Simulation summary

Formula; Case; Method; Remark; ¹⁷O QCC (C_Q) [MHz]
InGaZnO4 in the amorphous phase; "O atom (bonded to 2 Ga and 1 Zn; 3.51 Å from the defect) at an O vacancy (charge 0; the missing O was bonded to 2 In, 1 Ga and 1 Zn; nearest metals Ga at 1.4 Å, In at 2.0 Å, Zn at 2.5 Å, In at 2.7 Å and Zn at 3.2 Å)"; HSE06 on r²SCAN geometries; "such values missed their lab check; a learned potential made the glass"; 5.22